DFT results

Within r²SCAN+rVV10, the (114) tetragonal GaGe₂Bi surface (I4̄2d) is found to have a surface energy of 0.75 J/m2.
the (101̄7) rhombohedral Y₂SnSb surface (R3̄m) was studied in r2SCAN meta-GGA, where its surface energy equals 0.87 J/m2.
Within r2SCAN meta-GGA, triclinic SrHf₁₅O₃₁ (P1) is found to have a bulk modulus of 199 GPa.
Ti2SiC (P63/mmc) was studied in r2SCAN meta-GGA, where its energy of the cheapest swap of two unlike atoms equals 3.56 eV.
Within r2SCAN meta-GGA, orthorhombic Pd₁₆Se₃ (C222) (remark: the magnetic order is undecided) is found to have a net magnetic moment of 0.14 μB/atom.
Ca13Bi3Se4I9 (R3) was studied in HSE06 hybrid DFT, where its calculated band gap equals 2.00 eV.
The (010) surface of Sn2GeO6 (Pbcn) was studied in r²SCAN+rVV10, where its surface energy equals 1.62 J/m2.
Within r²SCAN+rVV10, trigonal Li₉Sr₂Cu₁₉ (P3̄m1) is found to have a density of 4.90 g/cm³, an energy above competing phases of 47 meV/atom, a cohesive energy of 3.21 eV/atom and a states at Fermi level of 0.36 per eV per atom.
Within r²SCAN+rVV10, tetragonal Al₂GeTe (I4̄2d) is found to have a density of 3.98 g/cm³, an energy above competing phases of -1 meV/atom and a cohesive energy of 3.76 eV/atom.
trigonal Pt₃Te₅Se (P31m) was studied in r²SCAN+rVV10, where its shear modulus equals 35 GPa and its Young's modulus equals 87 GPa.
KCdAlP2 (P2/m) was studied in r2SCAN meta-GGA, where its formation energy equals -0.60 eV/atom.
tetragonal Ta₃Ni₇Sb₂ (P4̄m2) was studied in r2SCAN meta-GGA, where its formation energy equals -0.15 eV/atom.
Within r2SCAN meta-GGA, hexagonal InHf₂GeTe₂ (P6₃/mmc) (face: (0 0 1)) is found to have a mean surface energy of the equilibrium shape of 0.36 J/m², a share of the equilibrium shape on its main form of face of 63 %, a flatness of the equilibrium shape of 3.23, an elongation of the equilibrium shape of 1 and a share of the equilibrium shape on {001} of 63 %.
Within r2SCAN meta-GGA, monoclinic Ti₄₇RuBeGe₄₇ (Pm) is found to have a density of 6.30 g/cm³, an energy above competing phases of 56 meV/atom, a cohesive energy of 4.90 eV/atom and a states at Fermi level of 0.31 per eV per atom.
rhombohedral RbSbO₃ (R3̄) was studied in r²SCAN+rVV10, with faces that a learned potential relaxed and DFT didn't, where its formation energy of a 5 nm particle, from slabs that a learned potential relaxed and DFT didn't equals -1.733 eV per atom.
Within HSEsol, monoclinic Cu₁₆CdZn₇Si₇PoTe₃₂ (Cm) is found to have a volume of 26.6 Å³/atom.